DFT results

Formula, Case, Method, Remark, E_TS relative to the gas-phase reactant [eV]
reaction RuCp2* → Ru(Cp)* + (Cp)* on Ru(10-15) precovered with 8.9 CO per nm², surface cell area 1.69 nm², optB88-vdW//rev-vdW-DF2, the same calculation in rev-vdW-DF2 missed its lab check on clean surfaces' barriers; the saddle has no imaginary mode on a rigid slab; any barrier to entering the layer is left out, -0.60